First-principles data

r2SCAN+U gives Gd<sub>3</sub>U<sub>2</sub>O<sub>10</sub> (Cm, no. 8) a volume of 13.0 Å³/atom.
r²SCAN gives La<sub>4</sub>PdIn (C2/c, no. 15) a volume of 31.1 Å³/atom.
r²SCAN gives Mg<sub>7</sub>Al<sub>10</sub> (R-3m, no. 166) a volume of 20.1 Å³/atom.
r²SCAN predicts that Cs<sub>2</sub>AcU<sub>3</sub>O<sub>12</sub> (R-3m, no. 166) has a volume of 19.5 Å³/atom.
r²SCAN predicts that HfNbSnB (P-3m1, no. 164) has a volume of 17.5 Å³/atom.
r²SCAN gives LaYPd<sub>6</sub> (P4/mmm, no. 123) a volume of 17.8 Å³/atom.
r²SCAN gives Ni<sub>2</sub>RhIr (Pmm2, no. 25) a volume of 12.4 Å³/atom.
r2SCAN+rVV10 gives La<sub>8</sub>AsP<sub>3</sub>S<sub>4</sub> (R-3m, no. 166) a volume of 26.7 Å³/atom.
r²SCAN gives Ca<sub>2</sub>Cu<sub>3</sub>Si (Cm, no. 8) a volume of 18.3 Å³/atom.
r²SCAN gives LaNiZn (C2/m) a volume of 20.4 Å³/atom.
r²SCAN predicts that Ca2Au4ZnAl3 (P-4m2) has a volume of 20.2 Å³/atom.
r²SCAN predicts that LaMnIn<sub>4</sub> (Pmma, no. 51) has a volume of 24.5 Å³/atom.
r2SCAN+U gives CoFeP<sub>2</sub>O<sub>7</sub> (P1, no. 1) a volume of 11.0 Å³/atom.
r2SCAN+rVV10 gives Ca<sub>9</sub>Bi<sub>3</sub>N<sub>2</sub> (P-3m1, no. 164) a volume of 25.6 Å³/atom.
r²SCAN gives Cs<sub>2</sub>HfO<sub>3</sub> (Cmcm, no. 63) a volume of 21.5 Å³/atom.
r²SCAN predicts that Rb2Cr3As3 (Amm2) has a volume of 25.6 Å³/atom.
r²SCAN predicts that EuMgZnN<sub>2</sub> (P3m1, no. 156) has a volume of 13.4 Å³/atom.
r²SCAN predicts that Na<sub>3</sub>Ag<sub>3</sub>P<sub>2</sub> (R-3m, no. 166) has a volume of 22.2 Å³/atom.
r2SCAN+rVV10 gives Cs<sub>2</sub>LiAs (Cmcm, no. 63) a volume of 36.4 Å³/atom.
r²SCAN predicts that Cu<sub>12</sub>GaSi<sub>3</sub> (P4/mmm, no. 123) has a volume of 11.8 Å³/atom.
r²SCAN predicts that LuCrPoO<sub>6</sub> (P-31c, no. 163) has a volume of 12.5 Å³/atom.
r²SCAN predicts that Ni<sub>8</sub>GaAs<sub>2</sub> (C2/m, no. 12) has a volume of 11.6 Å³/atom.
r²SCAN predicts that Ta2Nb2Pd (I4/mmm) has a volume of 17.4 Å³/atom.
r2SCAN+U predicts that Cu2Fe3V(PO4)6 (P1) has a volume of 11.9 Å³/atom.